Simulation summary

We ran LAK on r2SCAN geometries on an In atom (neighbours O at 2.12, 2.16, 2.17, 2.25, 2.38 and 2.39 Å; nearest metal Zn at 3.20 Å; 4.92 Å from the defect) at an O vacancy (charge +1; the missing O was bonded to 1 Ga and 3 Zn; nearest metals Zn at 1.8 Å, Zn at 1.9 Å, Zn at 2.6 Å, Ga at 3.0 Å and In at 3.4 Å) in amorphous InGaZnO4 (remark: not checked against measurements; a learned potential made the glass; the isotropic part lacks core polarization; this form is never the stable one in HSE06) and found that its A_iso(¹¹⁵In) is 45.3 MHz, its principal hyperfine parameter A_ii of ¹¹⁵In (smallest in magnitude) is 44.8 MHz, its principal hyperfine parameter A_ii of ¹¹⁵In (second largest in magnitude) is 45.0 MHz and its ¹¹⁵In hyperfine interaction along the principal axis of strongest coupling is 46.0 MHz.